Computed values

With GGA-PBEsol, we obtain for a neutral tellurium antisite on the magnesium site in PbMgSeTe (R3m) (28-site supercell, all Δμ = 0 relative to the elemental phases) a ΔEf of 2.99 eV.

With GGA-PBEsol, we obtain for neutral hydrogen at an interstitial site in ordered GaAs0.75P0.25 (P-43m) (32 atoms/cell) a largest displacement magnitude among host-lattice atoms of 0.480 Å.

Calculations on the (11-20) facet of Hg3S2Te (P3m1) (6.6 Å thick layer) with GGA-PBE yield an ionisation energy of 5.40 eV.

With GGA-PBE, we obtain for ordered TlGaSeTe0.5S0.5 (Fmm2) (remark: doubtful: the gap is so narrow that the bands may be inverted) a directionally averaged hole effective mass (harmonic mean) of 0.409 m0.

With DFT-LDA, we obtain for ordered In0.2Ga0.4Al0.4As (R3m) a lattice parameter a of 4.036 Å and a lattice constant c of 49.55 Å.

With DFT-LDA, we obtain for a neutral In-on-Sc antisite in Sc3InN4 (Pm-3m) (32-atom cell, from the pure elements) a ΔEf of 4.68 eV.

Calculations on the (10-10) surface of AuCuSn2 (P-3m1) (3.7 Å film) with GGA-PBEsol (remark: doubtful) yield an electronic DOS in a window of about ±0.2 eV centered on the Fermi energy of 0.541 states/eV per atom.

With RPBE, we obtain for substitutional hafnium on the yttrium site (site 1 of 3) in Y3Sc4N7 (R3m) (16.7% Hf substitution) a computed highest occupied to lowest unoccupied eigenvalue gap of 0.000 eV.